DFT results

ordered LaNi4In0.5Ga0.5 (P-6m2) by MACE-MPA-0 (machine-learned potential) → bulk modulus K 121 GPa